Task: estimate the TASK result for ordered TaReS0.5Te3.5 (P3m1, #156).
Answer: density of states within about 0.4 eV of the Fermi level 0.335 states/eV per atom and largest spin moment on one atom 1.110 μB

Q: What does r2SCAN give for CsLiCdF6 (P-31c) (remark: doubtful: two programs disagree under PBEsol)?
A: The density of states within about 0.4 eV of the Fermi level is 0.653 states/eV per atom.